Calculated properties

According to vdW-DF3-opt1, VTiCN in No. 160 has a density of electronic states g(E) within roughly 0.4 eV on either side of the Fermi level of 0.514 states/eV per atom.
According to DFT-r2SCAN, a neutral As vacancy (site 3 of 3) in Ga6Al2As3Sb5 in Pm (32-atom cell, from the pure elements) (remark: doubtful: it includes the strain energy of another functional's geometry) has a formation energy E_f of 3.8 eV.
According to HSEsol+SOC, the (101) surface of RaZnPF in No. 129 (7.6 Å film) has a valence band maximum below the vacuum level of 4.5 eV.
According to DFT-r2SCAN, a (11-20) film of Rb2K2BeAs2 (about 8 Å thick (on the ordered crystal's own axes), with Fe for the outermost Be) has a max. atomic spin moment ms of 3.291 μB.